When AuCuIn [P6̄m2, No. 187] is calculated with PET-OMat-S (machine-learned potential), the ΔEf is -0.01 eV/atom. When Fe2GaSi [P4/mmm] is calculated with PBEsol, the ΔEf is -0.41 eV/atom. We ran optB86b-vdW on TiSnPtS₆ [P3̄1c, No. 163] (remark: doubtful: it includes the strain energy of another functional's geometry) and found that its ΔEf is -0.77 eV/atom. We ran r2SCAN on WC-type ZrSe and found that its ΔEf is -1.56 eV/atom. When Y₄Co₂Sn₅ [C2/m, No. 12] is calculated with r2SCAN, the ΔEf is -0.61 eV/atom. When Pd₂AuCuSn₄ [P312, No. 149] is calculated with PBEsol, the ΔEf is -0.34 eV/atom. We ran LDA on RuPtAl2 [P4/mmm] and found that its ΔEf is -0.92 eV/atom. When Cu2InSn [Cmmm] is calculated with PBEsol, the ΔEf is 0.15 eV/atom. When HfPdNiGa [F4̄3m, No. 216] is calculated with r2SCAN, the ΔEf is -0.63 eV/atom. We ran rev-vdW-DF2 on Ga₂Se₂S [R3m, No. 160] (remark: doubtful: the cells may differ in a second way, such as a distortion that only some of them made, so their differences needn't come from the stated change) and found that its ΔEf is -0.55 eV/atom. We ran PBEsol on Sn2Ge3Se5 [R-3m] and found that its ΔEf is -0.31 eV/atom. We ran PET-OMAD-S (machine-learned potential) on MgLa₂Cu₃Al₄ [P4̄m2, No. 115] (remark: doubtful: it relaxed to a cell whose proportions differ from the given one's by over 8%) and found that its ΔEf is -0.30 eV/atom. When HfFe₂Sn₃ [Cmmm, No. 65] is calculated with PBEsol, the ΔEf is -0.06 eV/atom. We ran r2SCAN on Ni4Au3 [I4/mmm] (remark: doubtful) and found that its ΔEf is 0.10 eV/atom. We ran MACE-MPA-0+D3(BJ) (machine-learned potential) on Al₆As₅Sb [P3m1, No. 156] and found that its ΔEf is -0.35 eV/atom. We ran PBEsol on HoCsSe₂ [R3̄m, No. 166] and found that its ΔEf is -1.67 eV/atom.